- aqueous [Zr(OH)(H₂O)₆]³⁺ ion, pentagonal-bipyramidal geometry, singlet state: B3LYP-D4/C-PCM with 12 explicit outer waters (remark: a structure keeps a stray imaginary mode) mean zirconium–oxygen distance for coordinated OH⁻ 1.955 Å, mean zirconium–oxygen distance for inner-sphere water ligands 2.236 Å, mean number of H-bonds donated by the solute to the outer waters 12.5, avg. no. of H-bonds accepted from outer H₂O 1
- Ga at the Cu(111)/Ru(0001) coincidence interface, area per solute 0.72 nm², surface cell ratio 13:12, relative rotation 16.1°, residual Ru strain -2.7% / -2.7%: RPBE (remark: not checked against measurements; an idealized interface, with no sites tried inside the Ru) minimum segregation energy over all sites, relative to a substitutional site in bulk Cu (negative if bound) -0.32 eV
- hydroxylated m-ZrO₂(1̄11) with 4.5 × 10¹⁴ bridging OH/cm², reaction O-H* + MoCl5 → O-MoCl4* + HCl at a full inhibitor layer of acetylacetone (enol) (bound by Hacac + OH* → C5H7O2* + H2O; 3.0 per nm²), less one molecule per cell,, 1.33 nm² supercell: HSE06-D3(BJ)//r2SCAN+rVV10 (remark: not checked against measurements; the reference layer relaxed to a lower form) energy of the adsorbed products relative to the separated reactants -1.70 eV, energy of the separated products relative to the separated reactants -1.71 eV
- (Y,Ti):ZrO₂, tetragonal P42/nmc, 6.25% Y plus 3.12% Ti cation-site substitution with compensating vacancies on 1.56% of O sites, σ = 0, single SQS configuration, Zr₂₉Y₂TiO₆₃: r2SCAN+rVV10 (remark: not checked against measurements) min(apc, bpc, cpc) 5.099 Å, intermediate pseudocubic lattice parameter 5.099 Å, long-axis lattice parameter of the pseudocubic cell 5.171 Å